Calculated properties

rhombohedral PrY3H6 [R-3m] by r2SCANh -> average volume per atom 14.7 Å³/atom
trigonal Cs3Eu2F9 [P-3m1] by r2SCAN+rVV10 (remark: the magnetic order is undecided) -> maximum on-site magnetic moment 5.85 μB, μ_0M 0.46 T